DFT results

[r2SCAN+rVV10] Ba3BiBr2 [Immm, orthorhombic]: net moment = 0.00 μB per atom
[r2SCAN+rVV10] InSbTe3 [P2/m]: net moment = 0.00 μB per atom
[HSE06] lanthanum stannate pyrochlore: net moment = 0.00 μB per atom
[r2SCAN] Sr3CaAu [Cm, monoclinic] (remark: the magnetic order is undecided): net moment = 0.04 μB per atom